DFT results

At the PBE0-D3(BJ) level, gaseous InCl2I shows an In-Cl bond length (central atom to ligand) of 2.303 Å, an In-I bond length (central atom to ligand) of 2.619 Å, an IAO charge on the central In of 0.85 e and a q_Bader(In), central atom of 1.46 e.

At the ωB97X-D3(BJ) level, gaseous InClI (name: chloroiodoindium) shows a d(In–Cl) of 2.342 Å, a d(In–I) of 2.646 Å and a Cl–In–I valence angle of 119 deg.

At the PBE0-D3(BJ) level, gaseous InCl2(iPr-amd) (iPr-amd: N,N'-diisopropylacetamidinato) shows an In-Cl bond length (central atom to ligand) of 2.330 Å, an In-N bond length (central atom to ligand) of 2.162 Å, an IAO charge on the central In of 1.00 e and a q_Bader(In), central atom of 1.68 e.

According to ωB97X-D3(BJ), gaseous InCl3(py) (name: trichloro(pyridine)indium) has an In–Cl distance (center to ligand) of 2.324 Å, a d(In–N) of 2.238 Å, a narrowest Cl–In–Cl angle of 116 deg, a largest Cl–In–Cl bond angle of 119 deg, a smallest Cl–In–N valence angle of 99 deg and a θ_max(Cl–In–N) of 102 deg.